Simulation summary

ScZrP₂ (R-3m), (11-20) facet, slab thickness = 9.2 Å by HSE06 -> work function 3.76 eV